Q: What does ωB97M-V/SMD//B3LYP-D4 give for the aqueous cleavage of the Si-N bond of Si(OSiH3)3-NHSiH3 (a cluster model of silicon oxynitride) by two HF (3 further explicit waters, etchant at 1 mol/L, its parts already together, associative path) (remark: this method missed its lab check)?
A: The free energy of the pre-reaction complex with respect to the isolated reactants at 25 °C is 32.9 kJ mol⁻¹, the G_rel of the 1st TS (forming Si–F bond, 25 °C, zero at separated reactants) is 46.5 kJ mol⁻¹, the Gibbs energy of the addition intermediate at 25 °C measured from the isolated reactants is 1.5 kJ mol⁻¹, the Gibbs energy of the Si–N cleavage transition state (TS2) at 25 °C measured from the reactants at infinite separation is 17.0 kJ mol⁻¹ and the G(product complex) − G(separated reactants) at 25 °C is -44.6 kJ mol⁻¹.